GGA-PBEsol run on monoclinic InBAl8As6Sb4 (Pm) finished: average nearest-neighbor distance for boron atoms = 2.112 Å, average nearest-neighbor distance for indium atoms = 2.614 Å